Calculated properties

With r²SCAN, we obtain for the fluorine-vacancy pair ($\mathrm{F_{i}}$–$\mathrm{V_{Ga}}$) in GaN (total spin moment of 0 μB in the -2 charge state and 1 μB in the -3 charge state) (remark: a lower electronic state was found; one charge is never the lowest (negative U); such values missed their lab check) a ΔE$_{rel}$ at q = -2, initial geometry q = -3 of 1.53 eV.
With HISS, we obtain for P on Si's site next to P on Si's site in alpha-quartz SiO2 in P3221 (net spin 1 μB at charge -1 and 0 μB at charge -2, in a metastable form at charge -2) (remark: one charge is never the lowest (negative U); it has rearranged away from the named sites; such values missed their lab check) a ΔE$_{rel}$ at q = -1, initial geometry q = -2 of 2.40 eV and a ΔE$_{rel}$ at q = -2, initial geometry q = -1 of 2.80 eV.
Calculations on interstitial rhodium ($\mathrm{Rh_{i}}$) in GaAs (total spin moment of 1 μB in the 0 charge state and 0 μB in the -1 charge state) with HISS (remark: such values missed their lab check) yield a ΔE$_{rel}$ at q = 0, initial geometry q = -1 of 0.44 eV and a ΔE$_{rel}$ at q = -1, initial geometry q = 0 of 0.58 eV.
With HISS, we obtain for the oxygen-hydrogen pair ($\mathrm{O_{i}}$–$\mathrm{H_{i}}$) in baddeleyite-type HfO$_2$ (μ$_{tot}$(q = +2) = 1 μB, μ$_{tot}$(q = +1) = 0 μB, q = +1 in a metastable atomic configuration) (remark: the pair isn't bound at some charges; one charge is only metastable; such values missed their lab check) a ΔE$_{rel}$ at q = +1, initial geometry q = +2 of 1.80 eV.
With DD-r²SCAN, we obtain for Al on Si's site next to Al on Si's site in 4H-SiC in P63mc (on the quasi-cubic site of Si and the quasi-cubic site of Si, net spin 2 μB at charge 0 and 1 μB at charge -1, in a metastable form at charge -1) (remark: the spin is unsure; such values missed their lab check) a ΔE$_{rel}$ at q = 0, initial geometry q = -1 of 0.12 eV, a HR factor, q = 0, starting at the q = -1 geometry of 1.4, a ħω_eff, charge state q = 0, along the 0/-1 configuration coordinate of 50 meV, a ΔE$_{rel}$ at q = -1, initial geometry q = 0 of 0.14 eV, a HR factor, q = -1, starting at the q = 0 geometry of 1.6 and a ħω_eff, charge state q = -1, along the 0/-1 configuration coordinate of 60 meV.
Calculations on interstitial Mo in α-Al2O3 in R-3c (net spin 1 μB at charge +5 and 2 μB at charge +4) with HSE06 (remark: the same atoms are lower as another defect; an unsure charge correction; such values missed their lab check) yield a ΔE$_{rel}$ at q = +5, initial geometry q = +4 of 1.06 eV, a HR factor, q = +5, starting at the q = +4 geometry of 12, a ħω_eff, charge state q = +5, along the +5/+4 configuration coordinate of 77 meV, a ΔE$_{rel}$ at q = +4, initial geometry q = +5 of 1.10 eV, a HR factor, q = +4, starting at the q = +5 geometry of 13 and a ħω_eff, charge state q = +4, along the +5/+4 configuration coordinate of 78 meV.
With DD-r²SCAN, we obtain for the vacancy-hafnium pair ($\mathrm{V_{N}}$–$\mathrm{Hf_{Si}}$) in β-Si$_3$N$_4$ (3-fold Si-coordinated N site, mean distance 1.73 Å, total magnetic moment 1 μB for q = 0 and 0 μB for q = -1) (remark: such values missed their lab check) a ΔE$_{rel}$ at q = 0, initial geometry q = -1 of 0.79 eV, a HR factor, q = 0, starting at the q = -1 geometry of 15, a ħω_eff, charge state q = 0, along the 0/-1 configuration coordinate of 42 meV, a ΔE$_{rel}$ at q = -1, initial geometry q = 0 of 0.80 eV, a HR factor, q = -1, starting at the q = 0 geometry of 15 and a ħω_eff, charge state q = -1, along the 0/-1 configuration coordinate of 44 meV.
With HISS, we obtain for the hydrogen-tungsten pair ($\mathrm{H_{i}}$–$\mathrm{W_{Hf}}$) in ordered Hf$_{0.5}$Zr$_{0.5}$O$_2$ in Pc (μ$_{tot}$(q = +2) = 1 μB, μ$_{tot}$(q = +1) = 2 μB, q = +1 in a metastable atomic configuration) (remark: the pair isn't bound at some charges; such values missed their lab check) a ΔE$_{rel}$ at q = +2, initial geometry q = +1 of 1.02 eV, a HR factor, q = +2, starting at the q = +1 geometry of 18, a ħω_eff, charge state q = +2, along the +2/+1 configuration coordinate of 51 meV, a ΔE$_{rel}$ at q = +1, initial geometry q = +2 of 1.03 eV, a HR factor, q = +1, starting at the q = +2 geometry of 19 and a ħω_eff, charge state q = +1, along the +2/+1 configuration coordinate of 49 meV.
Calculations on interstitial F next to interstitial O in diamond cubic Si in Fd-3m (net spin 0 μB at charge +1 and 1 μB at charge 0) with r²SCAN (remark: one charge is never the lowest (negative U); from an extrapolated curve; such values missed their lab check) yield a ΔE$_{rel}$ at q = 0, initial geometry q = +1 of 0.20 eV and a HR factor, q = 0, starting at the q = +1 geometry of 10.
Calculations on strontium on the gallium site ($\mathrm{Sr_{Ga}}$) in monoclinic Ga$_2$O$_3$ (Ga site with 6 O ligands, mean bond length 2.00 Å, net spin moment 2 μB when the charge is +1 and 1 μB when it is 0, metastable geometry at charge 0) with HSE06 (remark: the same atoms are lower as another defect; from an extrapolated curve; such values missed their lab check) yield a ΔE$_{rel}$ at q = +1, initial geometry q = 0 of 1.03 eV and a HR factor, q = +1, starting at the q = 0 geometry of 27.
Calculations on interstitial H in zinc-blende CdTe in F-43m (net spin 1 μB at charge 0 and 0 μB at charge -1) with r²SCAN (remark: one charge is never the lowest (negative U); from an extrapolated curve; such values missed their lab check) yield a ΔE$_{rel}$ at q = 0, initial geometry q = -1 of 0.56 eV and a ΔE$_{rel}$ at q = -1, initial geometry q = 0 of 1.65 eV.
With r²SCAN, we obtain for carbon on the oxygen site ($\mathrm{C_{O}}$) in hexagonal La$_2$O$_3$ in P-3m1 (μ$_{tot}$(q = +4) = 0 μB, μ$_{tot}$(q = +3) = 1 μB, q = +3 in a metastable atomic configuration) (remark: it has rearranged away from the named sites; one charge is never the lowest (negative U); such values missed their lab check) a ΔE$_{rel}$ at q = +4, initial geometry q = +3 of 1.41 eV, a HR factor, q = +4, starting at the q = +3 geometry of 43, a ħω_eff, charge state q = +4, along the +4/+3 configuration coordinate of 28 meV, a ΔE$_{rel}$ at q = +3, initial geometry q = +4 of 1.11 eV, a HR factor, q = +3, starting at the q = +4 geometry of 34 and a ħω_eff, charge state q = +3, along the +4/+3 configuration coordinate of 28 meV.